crystal & space group & case & functional & remark & result \\
\hline
W2CoB2 & Immm, No. 71 & monocrystalline, zero surface specularity, mean over crystallographic orientations & r2SCAN + a Boltzmann size-effect model & not checked against measurements; its bulk resistivity comes from a calculation that missed its lab check & thin-film resistivity at 295 K (5 nm thick) 29.8 μΩ cm; thin-film resistivity at 295 K (10 nm thick) 24.2 μΩ cm; thin-film resistivity at 295 K (20 nm thick) 21.4 μΩ cm; thin-film resistivity at 295 K (50 nm thick) 19.8 μΩ cm \\
Heusler AgAuZn2 & - & (001) surface orientation, [110] transport direction, no grain boundaries, purely diffuse surface scattering & r2SCAN + a Boltzmann size-effect model & not checked against measurements; its bulk resistivity comes from a calculation that missed its lab check & thin-film resistivity at 295 K (5 nm thick) 15.6 μΩ cm; thin-film resistivity at 295 K (10 nm thick) 11.3 μΩ cm; thin-film resistivity at 295 K (20 nm thick) 8.87 μΩ cm \\
NiAs-type CuSn & P63/mmc & averaged over orientations, single crystal with fully diffuse surfaces & RPBE + a Boltzmann size-effect model & not checked against measurements; its bulk resistivity comes from a calculation that missed its lab check & thin-film resistivity at 295 K (5 nm thick) 15.7 μΩ cm; thin-film resistivity at 295 K (10 nm thick) 11.6 μΩ cm; thin-film resistivity at 295 K (20 nm thick) 9.29 μΩ cm; thin-film resistivity at 295 K (50 nm thick) 7.91 μΩ cm \\
LiIrAl2 & Fm-3m, No. 225 & (001) surface orientation, [110] transport direction, no grain boundaries, purely diffuse surface scattering & r2SCAN + a Boltzmann size-effect model & not checked against measurements; its bulk resistivity comes from a calculation that missed its lab check & thin-film resistivity at 295 K (5 nm thick) 18.9 μΩ cm; thin-film resistivity at 295 K (10 nm thick) 14.6 μΩ cm; thin-film resistivity at 295 K (20 nm thick) 12.2 μΩ cm \\
B2 RhAl & Pm-3m & (001) top surface, current in that plane and perpendicular to [100], single crystal with fully diffuse surfaces & r2SCAN + a Boltzmann size-effect model & not checked against measurements; its bulk resistivity comes from a calculation that missed its lab check & thin-film resistivity at 295 K (5 nm thick) 32.9 μΩ cm; thin-film resistivity at 295 K (10 nm thick) 19.4 μΩ cm; thin-film resistivity at 295 K (20 nm thick) 12.0 μΩ cm \\
CaRh2Ge2 & I4/mmm & (001) top surface, current along [100], single crystal with fully diffuse surfaces & r2SCAN + a Boltzmann size-effect model & not checked against measurements; its bulk resistivity comes from a calculation that missed its lab check & thin-film resistivity at 295 K (5 nm thick) 41.9 μΩ cm; thin-film resistivity at 295 K (10 nm thick) 30.2 μΩ cm; thin-film resistivity at 295 K (20 nm thick) 23.5 μΩ cm \\
Pt2Al3 & P-3m1, No. 164 & (10-10) surface orientation, [-12-10] transport direction, no grain boundaries, purely diffuse surface scattering & r2SCAN + a Boltzmann size-effect model & not checked against measurements; its bulk resistivity comes from a calculation that missed its lab check & thin-film resistivity at 295 K (5 nm thick) 17.1 μΩ cm; thin-film resistivity at 295 K (10 nm thick) 11.8 μΩ cm; thin-film resistivity at 295 K (20 nm thick) 8.63 μΩ cm \\
C14 Laves phase Mg2Cu3Si & - & monocrystalline, zero surface specularity, mean over crystallographic orientations & RPBE + a Boltzmann size-effect model & not checked against measurements; its bulk resistivity comes from a calculation that missed its lab check & thin-film resistivity at 295 K (5 nm thick) 26.4 μΩ cm; thin-film resistivity at 295 K (10 nm thick) 18.4 μΩ cm; thin-film resistivity at 295 K (20 nm thick) 14.1 μΩ cm; thin-film resistivity at 295 K (50 nm thick) 11.3 μΩ cm \\
B19 WIr & - & (101) surface orientation, [010] transport direction, no grain boundaries, purely diffuse surface scattering & r2SCAN + a Boltzmann size-effect model & not checked against measurements; its bulk resistivity comes from a calculation that missed its lab check & thin-film resistivity at 295 K (5 nm thick) 17.3 μΩ cm; thin-film resistivity at 295 K (10 nm thick) 14.7 μΩ cm; thin-film resistivity at 295 K (20 nm thick) 13.1 μΩ cm \\
LuPd2Si2 & I4/mmm, No. 139 & monocrystalline, zero surface specularity, mean over crystallographic orientations & r2SCAN + a Boltzmann size-effect model & not checked against measurements; its bulk resistivity comes from a calculation that missed its lab check & thin-film resistivity at 295 K (5 nm thick) 30.4 μΩ cm; thin-film resistivity at 295 K (10 nm thick) 24.2 μΩ cm; thin-film resistivity at 295 K (20 nm thick) 20.9 μΩ cm; thin-film resistivity at 295 K (50 nm thick) 19.0 μΩ cm \\
V3B4 & Immm, No. 71 & (111) surface orientation, [1-10] transport direction, no grain boundaries, purely diffuse surface scattering & r2SCAN + a Boltzmann size-effect model & not checked against measurements; its bulk resistivity comes from a calculation that missed its lab check & thin-film resistivity at 295 K (5 nm thick) 17.0 μΩ cm; thin-film resistivity at 295 K (10 nm thick) 13.5 μΩ cm; thin-film resistivity at 295 K (20 nm thick) 11.6 μΩ cm \\
Pd3In & Pm-3m, No. 221 & (001) single crystal, in-plane transport perpendicular to [100], fully diffuse surface scattering (p = 0) & r2SCAN + a Boltzmann size-effect model & not checked against measurements; its bulk resistivity comes from a calculation that missed its lab check & thin-film resistivity at 295 K (5 nm thick) 21.9 μΩ cm; thin-film resistivity at 295 K (10 nm thick) 16.1 μΩ cm; thin-film resistivity at 295 K (20 nm thick) 12.9 μΩ cm \\